Calculated properties

DD-RSH-CAM gives Mn at the In position in ordered In₀.₁₂₅Al₀.₈₇₅N in Cm, No. 8 (ordered phase of the alloy) (remark: this charge state isn't settled) a nearest-neighbour Mn–N distance, charge state 0 of 1.91 Å, a displacement of Mn from the lattice site in charge state 0 of 0.03 Å, a nearest-neighbour Mn–N distance, charge state -1 of 2.06 Å and a displacement of Mn from the lattice site in charge state -1 of 0.00 Å.